Calculated properties

Calculations on S substituting for As at the As core of a 30° Shockley partial in AlAs (space group F-43m) (Burgers vector 1/6⟨112⟩, line along ⟨110⟩, glide plane (111), core structure: glide set, with its core atoms paired along the line, one defect per 16.1 Å of line) with r2SCAN meta-GGA yield a d_NN(S), bulk, q = +1 of 2.47 Å and a Löwdin atomic charge on S in the bulk (q = +1) of -0.24 e.

With r2SCAN meta-GGA, we obtain for S substituting for N at a c-type threading screw dislocation (TSD) in AlN (space group P63mc) (b = [0001], line direction [0001], lowest-energy core found, one defect every 10.0 Å along the line) a d_NN(S), bulk, q = +1 of 2.21 Å and a Löwdin atomic charge on S in the bulk (q = +1) of -0.24 e.

Calculations on S_Ge at the 90° Shockley partial in Ge (space group Fd-3m) (Burgers vector 1/6⟨112⟩, line along ⟨110⟩, glide plane (111), core structure: glide set, with the double-period reconstruction, one defect per 16.1 Å of line) with r2SCAN meta-GGA yield a d_NN(S), bulk, q = +1 of 2.54 Å, a Löwdin atomic charge on S in the bulk (q = +1) of -0.09 e and a Hirshfeld μ(S), bulk site, charge state +1 of 0.06 μB.

Calculations on S on Ta's site at the 1/2⟨111⟩ screw dislocation in Ta (space group Im-3m) (Burgers vector 1/2⟨111⟩, line along ⟨111⟩, one defect per 8.5 Å of line) with DFT (PBEsol) yield a nearest-neighbor distance of S in the bulk of 2.52 Å and a net charge on the sulfur atom from Löwdin population analysis, in the bulk of -0.01 e.